PdPt3Si4 (Pm) | r2SCAN | heat of formation -0.65 eV per atom
LaScTl2Se4 (#10), tin-for-scandium substitution, on 1 of 4 sublattice sites | r2SCAN | cell parameter a 7.310 Å | cell length b 4.229 Å | c 8.019 Å | ⟨d⟩ from the doped site to its 6 NNs 2.936 Å | ΔV<sub>atom</sub>/V<sub>atom</sub> 0.871 %